Computed values

Zn2OSe (103) in I-42d by r2SCAN → E_surf 0.7 J/m²
nitratine (NaNO3) in R-3c, (10-11) surface by r2SCAN+rVV10 → E_surf 0.4 J/m²
Bi2Au5Sb4 (01-16) in P-3m1 by LDA → E_surf 0.6 J/m²
TiSc2O5 (10-4) in P2_1/m by r2SCAN → E_surf 1.0 J/m²
Ca4V2O9 in P21/m, (001) surface by r2SCAN+U → E_surf 0.5 J/m²
Pt3Ge in Imma, (100) surface by r2SCAN → E_surf 1.5 J/m²
Ba2SrLaRu2Nb2O12 in P42/nnm, (111) surface by r2SCAN → E_surf 1.3 J/m²
ThY2O4ClF (10-10) in P-3m1 by r2SCAN+rVV10 → E_surf 0.9 J/m²
Al2ZnSe4 (121) in I-4 by r2SCAN+rVV10 → E_surf 0.8 J/m²
CdInCl3 in Pnma, (101) surface by r2SCAN+rVV10 → E_surf 0.3 J/m²
B6AsP5 in C222, (110) surface by r2SCAN → E_surf 2.0 J/m²
RaSiSe3 in Pnma, (101) surface by r2SCAN → E_surf 0.3 J/m²
MoS3 (101) in P2_1/m by r2SCAN+rVV10 → E_surf 0.3 J/m²
Al2CuBO6 (001) in Pnma by r2SCAN+U → E_surf 1.4 J/m²
Al5GeP4 in I-4, (312) surface by PBEsol → E_surf 0.8 J/m²
Pb2TeO6 (0001) in P312 by r2SCAN → E_surf 0.4 J/m²
Ga2AgNaO4 (01-11) in P-3m1 by r2SCAN → E_surf 0.9 J/m²
inverse trirutile WCr2O6 (211) in P4_2/mnm by r2SCAN → E_surf 1.5 J/m²
Ge2Si5H2 (100) in Cmcm by r2SCAN+D4 → E_surf 0.1 J/m²
Al10Ga4Sr12O32Te (121) in I-4 by r2SCAN (remark: may be polar) → E_surf 1.1 J/m²
MgCdHf2N4 in P2/c, (10-1) surface by r2SCAN → E_surf 1.2 J/m²
Ti3Ac4O12 (101) in I4/mmm by r2SCAN → E_surf 1.2 J/m²
Nb12Si11B (001) in Amm2 by PBEsol → E_surf 2.0 J/m²
N6H24Tl3Mg8RuF27 (110) in P1 by r2SCAN (remark: perhaps lowered by a distortion) → E_surf 0.7 J/m²